compound	symmetry	method	computed smallest direct gap [eV]
Mg₂RuH₆	Fm3̄m, #225	GW (G₀W₀@PBE)	4.290
K₄SiCN₄	C2/m, #12	HSE	2.385